Simulation summary

At the PBE0-D3(BJ)/SMD//B3LYP-D4 level, Si–Cl bond cleavage in SiCl₃-Cl by F⁻ in aqueous solution (3 additional explicit water molecules, 1 M etchant, associative mechanism) (remark: this method missed its lab check; in ωB97M-V/SMD it lies below a neighboring minimum, so is no barrier from that side) shows a ΔG‡(TS1) vs. separated reactants (Si–F formation, 25 °C) of 46.3 kJ/mol.
At the ωB97M-V/C-PCM//B3LYP-D4 level, hydrolytic cleavage of the silicon–carbon bond of the low-k organosilicate model compound SiF₃-CH₃ by H₃O⁺ in aqueous acid (2 additional explicit water molecules, 1 M etchant, associative mechanism) (remark: this method missed its lab check; in ωB97M-V/SMD it lies below a neighboring minimum, so is no barrier from that side; probably too high, as the hydronium must stay beside the bond) shows a ΔG‡(TS1) vs. separated reactants (Si–O formation, 25 °C) of 68.1 kJ/mol.
At the PBE0-D3(BJ)/SMD//B3LYP-D4 level, the aqueous cleavage of the Si-N bond of Si(SiH3)(NH2)2-NHSiH3 (a cluster model of silicon-rich nitride) by HF (3 further explicit waters, etchant at 1 mol/L, associative path) (remark: this method missed its lab check; in ωB97M-V/SMD it lies below a neighboring minimum, so is no barrier from that side) shows a ΔG‡(TS1) vs. separated reactants (Si–F formation, 25 °C) of 10.6 kJ/mol, a relative Gibbs energy of TS2 (2 H transfers, 25 °C, separated reactants = 0) of -7.9 kJ/mol, a Gibbs free energy change at 25 °C from the separated reactants to transition state 4 (H-transfer step) of -20.0 kJ/mol and a Gibbs free energy of TS6 (Si-N bond cleavage) relative to the separated reactants at 25 °C of -10.1 kJ/mol.
According to LC-ωPBE-D3(BJ)/SMD//B3LYP-D4, the splitting of the silicon model compound SiF₃-SiH₃ at the Si-Si bond by the F⁻ anion in water (3 additional explicit water molecules, 1 M etchant, associative mechanism) (remark: this method missed its lab check; no saddle was found, so a constrained structure stands in for it; in ωB97M-V/SMD it lies below a neighboring minimum, so is no barrier from that side) has a ΔG‡(TS1) vs. separated reactants (Si–F formation, 25 °C) of 34.4 kJ/mol.
At the PBE0-D3(BJ)/SMD//B3LYP-D4 level, OH⁻ attack on Si(SiH₃)₃–F (molecular model of silicon after a halogen etch) in water with rupture of the Si–F bond (1 further explicit water, etchant at 1 mol/L, associative path) (remark: this method missed its lab check; no saddle was found, so a constrained structure stands in for it; with so few waters the separated reactants lie too high, so the etchant seems too reactive) shows a relative Gibbs energy of TS1 (Si-O bond forming and H transfer, 25 °C, separated reactants taken as zero) of 33.1 kJ/mol.
According to ωB97M-V/SMD//B3LYP-D4, the aqueous oxidation of the Si-Si bond of SiF-Si at a corner of a ten-atom cage cut from silicon and capped with H, as on a (111) face (a cluster model of silicon) by H2O2 (stepwise oxidative pathway, 1 M etchant, 3 added explicit waters) (remark: this method missed its lab check; in ωB97M-V/SMD it lies below a neighboring minimum, so is no barrier from that side) has a relative Gibbs energy of TS1 (Si-O bond forming and H transfer, 25 °C, separated reactants taken as zero) of 64.1 kJ/mol.
At the PBE0-D3(BJ)/SMD//B3LYP-D4 level, Si–O bond cleavage in the silicon oxynitride cluster model SiF₃-OSi(NH₂)₃ by OH⁻ in aqueous solution (3 additional explicit water molecules, 1 M etchant, associative mechanism) (remark: this method missed its lab check; no saddle was found, so a constrained structure stands in for it) shows a ΔG‡(TS1) vs. separated reactants (Si–O formation, 25 °C) of 39.9 kJ/mol.
According to r2SCAN-D4/SMD//B3LYP-D4, the aqueous oxidation of the Ge-Si bond of GeHF2-SiH3 (a cluster model of SiGe) by H2O2 (3 further explicit waters, etchant at 1 mol/L, multistep oxidation) (remark: this method missed its lab check; in ωB97M-V/SMD it lies below a neighboring minimum, so is no barrier from that side) has a relative Gibbs energy of TS1 (Si-O bond forming and H transfer, 25 °C, separated reactants taken as zero) of 33.8 kJ/mol and a G_rel of transition state 2 (H transfer and Ge–Si bond rupture, 25 °C, zero at the isolated reactants) of 34.8 kJ/mol.